{"compound": "hydrogen-terminated silicon (100) (2×1, one hydrogen per dimer atom) compared to amorphous SiO2 with 4.1 OH groups per square nanometer", "system": "initial uptake of bis(cyclopentadienyl)dimethylhafnium with no inhibitor, precursor pressure of 10 Pa", "method": "transition-state theory on optB88-vdW//r2SCAN+rVV10 (no better than guessing on published processes)", "remark": "r2SCAN+rVV10 missed its lab check on sticking probabilities; first steps on ideal surfaces, not a film's selectivity; one patch of a glass that a learned potential made; the slab has a lower form; this approach missed its lab check on selectivity", "log10 of the uptake rate on H-terminated Si over that on SiO2 (150 °C)": -10.5, "log10 of the uptake rate on H-terminated Si over that on SiO2 (250 °C)": -9.7, "log10 of the uptake rate on H-terminated Si over that on SiO2 (350 °C)": -9.1}